Gd(OH)2Cl [No. 62] / r2SCAN+rVV10 / H 1s electron count per atom (filled states) 0.3 / VBM-referenced center of mass of the occupied H 1s partial DOS -5.39 eV / Cl 3p electron count per atom (filled states) 5.5 / VBM-referenced center of mass of the occupied Cl 3p partial DOS -1.42 eV
C11H11ClN2O4 [No. 4] / r2SCAN+rVV10 / C 2p electron count per atom (filled states) 2.6 / VBM-referenced center of mass of the occupied C 2p partial DOS -5.26 eV / H 1s electron count per atom (filled states) 0.6 / VBM-referenced center of mass of the occupied H 1s partial DOS -6.36 eV / O 2p electron count per atom (filled states) 4.6 / VBM-referenced center of mass of the occupied O 2p partial DOS -3.40 eV
beta-K3AlF6 / r²SCAN / K 3p electron count per atom (filled states) 6.0 / VBM-referenced center of mass of the occupied K 3p partial DOS -9.71 eV / Al 3p electron count per atom (filled states) 0.5 / VBM-referenced center of mass of the occupied Al 3p partial DOS -2.58 eV / F 2p electron count per atom (filled states) 5.8 / VBM-referenced center of mass of the occupied F 2p partial DOS -1.28 eV
La3Zn3Ge2 [No. 63] / r²SCAN / La 5d electron count per atom (filled states) 2.3 / lanthanum 5d band centre (filled states only, Fermi level at zero) -1.74 eV / La 4f electron count per atom (filled states) 0.1 / lanthanum 4f band centre (filled states only, Fermi level at zero) -1.43 eV / Zn 3d electron count per atom (filled states) 9.9 / zinc 3d band centre (filled states only, Fermi level at zero) -7.23 eV